Simulation summary

r2SCAN with HSE06 band edges run on luzonite-type Ga3AlAs4, Be_{Al} defect, alloy with ordered site occupancies (remark: this method missed its lab check) finished: highest stable charge q = 0.00 e, lowest charge state that is stable = -1 e
DFT-HSE06 run on wurtzite gallium(III) nitride (space group P63mc), Pd_{Ga} defect, charge +1, spin 1, about C3v symmetry, nucleus: Ga with 4 N at 1.93 to 1.94 Å, 3.24 Å from the atom with the most spin, mean of 6 alike finished: ⁶⁹Ga quadrupolar coupling constant C_Q = 7.84 MHz, η = 0.60, spin density integrated over the atom's Voronoi cell = 0.005 electrons, site-projected net spin of s character (PAW sphere) = -0.002 electrons, p contribution to the site's PAW-sphere spin magnetisation = -0.001 electrons, N_d↑ − N_d↓ in the atom's PAW sphere = 0.007 electrons
HSE06 on r2SCAN+rVV10 geometries run on AlN, layered hexagonal, buckling suppressed by constraint, cation-site dopants B (8.33%) and Y (8.33%), relaxed lattice parameters and positions (zero stress), one Al40B4Y4N48 SQS, no configurational averaging (remark: not checked against measurements) finished: VBM relative to wurtzite, aligned at the anions = 0.83 eV, lowest unoccupied level relative to that of the wurtzite phase, aligned at the anions = -0.07 eV
harmonic transition-state theory on r2SCAN+rVV10//rev-vdW-DF2 run on reaction Ni(CH2CHCH2)(Cp)* → Ni(CH2CHCH)(Cp)* + H* on Si-terminated NiSi2(111) precovered with 5.2 I per nm², surface cell area 1.15 nm² (remark: the same calculation in rev-vdW-DF2 missed its lab check on clean surfaces' barriers; the barrier may be too high, as the path starts above the reactants' lowest state; the barrier may be too low, as DFT didn't follow the whole path; any barrier to entering the layer is left out; may be too fast, as any rise to the separated fragments isn't counted) finished: log10(s_r) at 300 °C, with s_r the reactive sticking coefficient without blocking by the layer = -2.0
r2SCAN-D4//rev-vdW-DF2 run on sublimation of solid CdI2 to gaseous CdI2, layered P3m1 phase, primitive cell with Z = 13 (remark: the same calculation in rev-vdW-DF2 missed its lab check on differences between like compounds) finished: electronic sublimation energy (no vibrational corrections) = 140.9 kJ mol⁻¹, sublimation enthalpy at 298 K, estimated as the static lattice energy magnitude minus 2RT = 136.0 kJ mol⁻¹, D4 term of the sublimation energy excluding zero-point and thermal effects = 32.9 kJ mol⁻¹
DFT-r2SCAN run on H_O substitutional defect in an Ru(0001)/amorphous Al2O3/Ru(0001) metal-insulator-metal stack, in amorphous Al2O3, 8.1 Å from the outermost electrode layer at interface 1, site with 3 Al nearest neighbours, areal density 10.5×10¹³ cm⁻² (remark: one site in one model; includes another atom's leaving its site) finished: number of electrons donated to the metal gate by the defect, Bader partitioning = 0.68, q_B(H), the net Bader charge = -0.79 e, shortest bond length of the H atom, to Al = 1.720 Å
DD-PBE0 on HSE06 geometries run on zinc blende gallium(III) phosphide, Cd_{Ga}–H_{i} center, charge -1, spin 1/2, about C3v symmetry, nucleus: P with 1 H at 1.51 Å, 3 Ga at 2.35 to 2.36 Å and 1 Cd at 2.68 Å, 1.51 Å from the atom with the most spin (remark: this charge is never the stable one; the isotropic part lacks core polarization) finished: A_iso(³¹P) = -49.6 MHz, b(³¹P) (A∥ = a + 2b) = 11.4 MHz
rev-vdW-DF2 run on CH2NH2 adsorbed on Al/Ru-terminated RuAl(110) finished: shortest C–Ru bond length between adsorbate and surface = 2.14 Å, shortest N–Ru bond length between adsorbate and surface = 2.18 Å, d(C–H) in the adsorbate = 1.10 Å, d(C–N) in the adsorbate = 1.48 Å, d(N–H) in the adsorbate = 1.02 Å
one-shot HSE06 on r2SCAN+rVV10 orbitals and geometries run on vacuum-separated HfO2 (-111) slab containing 6 cation layers and constructed from the monoclinic structure (space group P21/c), 2 substitutional Nd (Hf site, second cation layer) and 1 V_O per 44 Å² supercell, clean slab (remark: the same calculation in r2SCAN+rVV10 missed its lab check; includes a move of the O vacancy to the surface) finished: E_seg, energy with the dopants at the segregated site minus that with them at the film center = -0.426 eV per Nd
harmonic transition-state theory on RPBE//rev-vdW-DF2 run on reaction Sc(MeCp)3* → Sc(cyclo[C(CH2)CHCHCHCH])(MeCp)2* + H* on Al/Sc-terminated Al3Sc(111) precovered with 15.3 Al per nm², surface cell area 2.03 nm² (remark: the surface itself rearranges; may be too fast, as any rise to the separated fragments isn't counted) finished: 200 °C forward rate constant, log10(k/s⁻¹) = 1.5, 300 °C forward rate constant, log10(k/s⁻¹) = 3.5, 400 °C forward rate constant, log10(k/s⁻¹) = 4.8, log10 of the reaction probability per gas-surface collision at 300 °C = -15.9
HSE06 on r2SCAN geometries run on amorphous oxide with a metal composition of In:Ga:Zn = 3:2:1, Ga atom (bonded to 4 O; 2.36 Å from the defect) at interstitial H (charge +1; as a hydroxyl; nearest metals Ga at 2.4 Å, Ga at 2.6 Å, Ga at 2.6 Å, In at 2.6 Å and In at 2.9 Å) (remark: such values missed their lab check; a learned potential made the glass; the sign means little, as η is near 1) finished: quadrupole interaction constant C_Q of the ⁷¹Ga nucleus = 7.8 MHz
HSE06 on r2SCAN geometries run on amorphous In-Zn oxide (In:Zn = 5:1), O atom (bonded to 4 In; 2.97 Å from the defect) at an O vacancy holding two H (charge 0; as two H on metals; the missing O was bonded to 3 In; nearest metals In at 1.8 Å, In at 2.2 Å, In at 2.3 Å, In at 3.1 Å and In at 3.3 Å) (remark: such values missed their lab check; a learned potential made the glass; includes a lasting rearrangement of the glass) finished: NQCC C_Q for ¹⁷O = -3.20 MHz
PBEsol ΔSCF on r2SCAN+rVV10 geometries run on hydroxylated anatase TiO2(001) slab with 4.7 terminally bound OH per nm² of surface, surface O atom (bonded to Ti, and to Si of the adsorbate; accepting an H bond from O; 0.1 Å above the adsorbate-free surface's top heavy atom) beside the adsorbed product of the step O-H* + SiH2(NEt2)2 → O-SiH2(NEt2)* + HNEt2, θ = 0.78 nm⁻² (remark: its lab check passed, but had no case like this; the real surface's full reconstruction is left out; the product may have lower forms) finished: O 1s BE (vs. E_vac of the adsorbate-free surface, one-point calibration to experiment) = 536.33 eV, ΔBE(O 1s) vs. the substrate peak = 0.64 eV
HSE06//r2SCAN+rVV10 run on (0001) surface of α-quartz SiO2 at 9.7 F nm⁻², after substitution of 0.7 O nm⁻² by 2 F apiece, reaction O(surface) + 2 HF(g) → 2 F(surface) + H2O(g), 1.44 nm² surface cell (remark: not checked against measurements) finished: average ΔE of reaction over the coverage range from zero to the present coverage = -0.61 eV
HSE06 (partly with r2SCAN force constants) + T-matrix and Boltzmann transport run on germanium-I, Cr_{Ge} defect, charge state 0, 2 unpaired spins, defect concentration 1e20 cm⁻³ (remark: the same calculation in r2SCAN missed its lab check; leaves out scattering by the defect's spin or reorientation; from a small supercell, whose images affect the defect strongly) finished: loss of lattice thermal conductivity (LTC) at 300 K = 42 %, additional thermal resistivity at 300 K = 11 m K/kW
HSE06 ΔSCF on r2SCAN+rVV10 geometries run on clean (111) surface of Cu2O, surface Cu atom (bonded to O; 1.1 Å below the adsorbate-free surface's top heavy atom; one of 4 alike) beside reacted 1,3-dimethylimidazol-2-ylidene (turned into C5H8N2O (with O from the slab, with no bond to the surface)), θ = 0.81 nm⁻² (remark: its lab check passed, but had no case like this; another termination may be more stable; the surface is metastable, as it has a lower form; includes a rearrangement of the slab; other products may be lower; less sure for a transition metal in a compound) finished: ΔBE(Cu 2p3/2) vs. the substrate peak = 0.19 eV
rev-vdW-DF2 run on interstitial chlorine just below the scandium-terminated (010) surface of ScSi, axes c < a < b, 1.7 Cl atoms/nm², most stable site 2.15–4.3 Å below the surface (remark: metastable, as a structure with a displaced host atom lies over 1 eV lower) finished: Cl z-coordinate relative to the top atoms of the clean slab (positive towards vacuum) = -3.78 Å, shortest d(Cl–Sc) = 2.38 Å, shortest d(Cl–Si) = 2.61 Å, QTAIM charge of Cl = -0.99 e
transition-state theory with Eckart tunneling on r2SCAN-D4//ωB97X-D3(BJ) run on the gas-phase reaction MoCp2 + cyclo[NHSiH2NHSiH2] → MoH(cyclo[NSiH2NHSiH2])Cp2, second reactant: a molecular model of a silazane ring of two Si; surface modeled: silicon nitride (remark: not checked against measurements; a structure keeps a stray imaginary mode; needs a change of spin, so may be far slower; another path, which needs no crossing of spins, may set the rate) finished: singlet-channel log₁₀[k_∞(100 °C)/(cm³ molecule⁻¹ s⁻¹)] = -19.0, singlet-channel log₁₀[k_∞(200 °C)/(cm³ molecule⁻¹ s⁻¹)] = -18.4, singlet-channel log₁₀[k_∞(300 °C)/(cm³ molecule⁻¹ s⁻¹)] = -17.9, singlet-channel log₁₀[k_∞(400 °C)/(cm³ molecule⁻¹ s⁻¹)] = -17.5
DFT-r2SCAN run on amorphous In-Ga-O with In:Ga = 3:1, O atom (bonded to 4 In; 3.46 Å from the defect) at an O vacancy holding one H (charge -1; as H on metal; the missing O was bonded to 4 In; nearest metals In at 1.7 Å, In at 2.3 Å, In at 2.4 Å, In at 2.7 Å and In at 3.2 Å) (remark: such values missed their lab check; a learned potential made the glass; it may ionize in a larger cell; metals trap two of the electrons, and in HSE06 such forms are almost never as stable as charge +1; the sign means little, as η is near 1) finished: NQCC C_Q for ¹⁷O = 2.16 MHz, quadrupole asymmetry parameter η = 0.92
DFT-HSE06 run on polar o-ZrO2 co-doped on the cation sublattice with Y (6.25%) and Mo (3.12%), relaxed lattice parameters and positions (zero stress), one Zr29Y2MoO64 SQS, no configurational averaging finished: mean static k value at fixed strain = 26.3, κ along the long axis a (static, fixed strain) = 21.6, static dielectric tensor component ε_22 at constant strain = 28.4, static dielectric tensor component ε_33 at fixed strain, with 3 along the polar axis c = 28.9
rev-vdW-DF2 run on clean (0001) surface of ruthenium, band of the antisymmetric deformation of CH3 bonded to Ru and Si (mixed with the antisymmetric deformation of CH3 bonded to Si; the higher in wavenumber of 2 such; 2 modes per cell) at the reacting site before the step Cl* + SiMe3* → SiMe3Cl (earlier: SiMe3Cl dissociates at its bond to Cl), cell area 1.0 nm² (remark: not checked against measurements) finished: per-cell infrared absorption intensity for light polarized normal to the surface = 0.1 km/mol
rev-vdW-DF2 run on Al(N(CH3)2)Cp adsorbed on Al-terminated Ni2Al3(10-11) finished: ΔΦ upon adsorption (1 adsorbate per 1.21 nm²) = -0.34 eV, highest harmonic vibrational frequency of the adsorbate = 3070 cm-1
DFT-HSE06 run on interstitial H in amorphous InGaZnO4 (cooled at 3 K/ps), 168-atom sample no. 1, Fermi level at the conduction band minimum, against ½H2 (remark: a learned potential made the glass; the activation energy is too high, to judge by measurements; corrected for the glass's own relaxation) finished: combined formation (lowest) and long-range migration energy, E_f + E_b, in the +1 charge state = 0.32 eV
r2SCAN+rVV10 run on tetragonal P42/nmc HfO2 with Sc substituting 6.25% of the cation sites and charge-compensating vacancies on 1.56% of the O sites, -2% biaxial strain relative to the polar phase's (001) plane, lowest-energy orientation for this phase, one Hf30Sc2O63 SQS cell (remark: this method missed its lab check) finished: energy referenced to the polar Pca21 film = 51.0 meV per formula unit
r2SCAN on HSE06 geometries run on wurtzite AlN (space group P63mc), Li on Al's site next to Sc on Al's site, charge 0, spin 1, about Cs symmetry, nucleus: Al with 4 N at 1.87 to 1.88 Å, 1.88 Å from the atom with the most spin, mean of 2 alike finished: quadrupole coupling constant C_Q(²⁷Al) = 2.83 MHz, spin density integrated over the atom's Voronoi cell = -0.005 electrons
r2SCAN+rVV10 run on As2Se3 in the amorphous state, reaction As-Se + NH3 → As-NH2 + H-Se of one molecule with one As-Se bond, at the saddle point for breaking a typical 2.41 Å bond between the As under attack (3 Se neighbors) and the leaving Se (2 As neighbors, bond angle 94°) (remark: a learned potential made the glass; a higher saddle may lie on the way) finished: net Bader charge of the arsenic atom under attack = 0.85 e, atoms-in-molecules (AIM) net charge of the leaving selenium = -0.18 e, AIM charge on the nitrogen atom from the reactant molecule = -1.28 e, net atomic charge of the transferred H from Bader analysis = 0.05 e
r2SCAN+rVV10 run on wurtzite AlN(0001) film sandwiched between Ti-terminated TiN(111) electrodes under short-circuit conditions, 8 cation planes thick, rock-salt TiN strained to fit the film, abrupt single-domain model, with 1/3 N removed for each outermost cation at its top interface, polarized toward the top interface, at the interface that the polarization points away from (remark: not checked against measurements) finished: areal density of N(film)–Ti(electrode) contacts = 12.0 per nm², length of the shortest contact between nitrogen in the film and titanium in the electrode = 2.04 Å, mean contact distance between the film's nitrogen and the electrode's titanium atoms = 2.04 Å, areal density of Al(film)–Ti(electrode) contacts = 36.0 per nm², length of the shortest contact between aluminum in the film and titanium in the electrode = 3.17 Å, mean contact distance between the film's aluminum and the electrode's titanium atoms = 3.17 Å
rev-vdW-DF2 on r2SCAN+rVV10 geometries run on MgSiO3 in the amorphous state, one N2 molecule, at one cell's bottleneck, in a ring of 3 Mg, 3 Si and 6 O atoms, centred 1.86 Å from the nearest atom of the undisturbed glass, closest contact N to O 2.41 Å (remark: not checked against measurements; a learned potential made the glass; bonds of the glass change; one of the path's saddles is unconfirmed, so the barrier may be too low; a lower path may be missing) finished: percolation barrier for permeation through the glass, measured from the free gas = 3.67 eV, diffusion barrier (highest point on the lowest-barrier path through the glass, relative to the lowest-energy site) = 3.20 eV
ωB97M-V//ωB97X-D3(BJ) run on gaseous W(O)Et3, name: triethyloxotungsten (remark: not checked against measurements) finished: EA_adiab = 0.92 eV
LAK on r2SCAN geometries run on amorphous oxide with a metal composition of In:Ga:Zn = 1:1:2, Ga atom (with a share of the trapped electrons; neighbours O at 1.85 and 1.86 Å; nearest metal In at 2.76 Å; 2.73 Å from the defect) at an O vacancy (charge 0; the missing O was bonded to 1 In and 2 Zn; nearest metals Zn at 1.9 Å, Zn at 2.0 Å, Ga at 2.7 Å, In at 2.7 Å and Zn at 3.5 Å) (remark: such values missed their lab check; a learned potential made the glass) finished: quadrupole interaction constant C_Q of the ⁷¹Ga nucleus = 54.3 MHz, quadrupole asymmetry parameter η = 0.44
r2SCAN+rVV10//rev-vdW-DF2 run on Pt(CH2CHCH2)2 adsorbed on Si-terminated PtSi(011) (axes b < a < c) carrying 5.7 preadsorbed I per nm², surface cell area 1.58 nm² (remark: the same calculation in rev-vdW-DF2 missed its lab check on clean surfaces; the surface itself rearranges; the layer rearranges into a higher form than its reference, and a lower one may exist; an adsorbed state may be short-lived) finished: energy of adsorption (negative = exothermic) = -0.83 eV, ΔE_ads relative to the clean surface (positive = weaker adsorption) = 3.63 eV
binary-encounter-Bethe (BEB) theory on Hartree-Fock orbitals with an ωB97M-V threshold run on gaseous NbF4(OiPr), name: tetrafluoro(isopropoxo)niobium (remark: not checked against measurements) finished: total ionization cross section at an incident electron energy of 100 eV = 15.0 Å², total ionization cross section at an incident electron energy of 200 eV = 13.3 Å², total ionization cross section at an incident electron energy of 500 eV = 8.55 Å², total ionization cross section at an incident electron energy of 1000 eV = 5.37 Å²